## shandite SnInCo3S2
r²SCAN results
orientationally averaged clamped-ion permittivity: 30.37

## ordered Cd0.5Zn0.5GeAs2 [I-4]
r²SCAN results
orientationally averaged clamped-ion permittivity: 14.58

## SnHfSrBaO6 [F-43m]
r²SCAN results
orientationally averaged clamped-ion permittivity: 4.05

## low-temperature argyrodite Cu8GeS6
r²SCAN results
orientationally averaged clamped-ion permittivity: 9.90
isotropic average of the static dielectric tensor: 16.5
mean polar optical phonon energy: 16 meV
mean phonon frequency: 21 meV

## TaFeRuGa [F-43m]
r²SCAN results
orientationally averaged clamped-ion permittivity: 31.73

## sodium zinc pyrophosphate [P42/mnm]
r²SCAN results
orientationally averaged clamped-ion permittivity: 2.40

## Cd3Te2S [P3m1]
r2SCAN+rVV10 and r2SCAN results
orientationally averaged clamped-ion permittivity: 7.12

## BaAgSb [P-6m2]
r2SCAN+rVV10 and r2SCAN results
orientationally averaged clamped-ion permittivity: 12.43

## ordered Hg0.5Zn0.5Se [Pmn21]
r2SCAN+rVV10 and r2SCAN results
orientationally averaged clamped-ion permittivity: 9.09

## WMoSe4 [P-6m2]
r²SCAN results
orientationally averaged clamped-ion permittivity: 12.30
isotropic average of the static dielectric tensor: 12.6
mean polar optical phonon energy: 34 meV
mean phonon frequency: 24 meV

## ottemannite tin sesquisulfide
r²SCAN results
orientationally averaged clamped-ion permittivity: 8.60
isotropic average of the static dielectric tensor: 19.1
mean polar optical phonon energy: 27 meV
mean phonon frequency: 23 meV

## NiSrF6 [R-3m]
r2SCAN+U and r2SCAN results
orientationally averaged clamped-ion permittivity: 2.97

## Sr2ZnO3 [C2/c]
r²SCAN results
orientationally averaged clamped-ion permittivity: 3.70
isotropic average of the static dielectric tensor: 14.9
mean polar optical phonon energy: 53 meV
mean phonon frequency: 32 meV

## Ba4B11O20F [Cmc21]
r²SCAN results
orientationally averaged clamped-ion permittivity: 2.68

## CuBi5S8 [C2]
r²SCAN results
orientationally averaged clamped-ion permittivity: 13.28

## silver gallium oxide [Pna21]
r²SCAN results
remark: By 300 K the gap moves by over half of itself, which is too much for a theory of second order
orientationally averaged clamped-ion permittivity: 4.80
isotropic average of the static dielectric tensor: 10.2
mean polar optical phonon energy: 48 meV
mean phonon frequency: 37 meV

## Ti3Ba4O10 [I4/mmm]
r²SCAN results
orientationally averaged clamped-ion permittivity: 5.36

## SnPb7Te8 [Fm-3m]
r2SCAN+rVV10 and r2SCAN results
orientationally averaged clamped-ion permittivity: 25.48

## RbLi2(BH4)3 [P6222]
r²SCAN results
orientationally averaged clamped-ion permittivity: 2.40

## InMgAgSe3 [Cm]
r2SCAN+rVV10 and r2SCAN results
orientationally averaged clamped-ion permittivity: 6.38

## BeCu2GeTe4 [I-4]
r2SCAN+rVV10 and r2SCAN results
orientationally averaged clamped-ion permittivity: 14.04

## Ti3Zn2O8 [P63mc]
r²SCAN results
orientationally averaged clamped-ion permittivity: 5.25

## Ca3SiO [Pnma]
r²SCAN results
orientationally averaged clamped-ion permittivity: 13.83

## Cu2HgSiTe2S2 [C2]
r²SCAN results
orientationally averaged clamped-ion permittivity: 10.91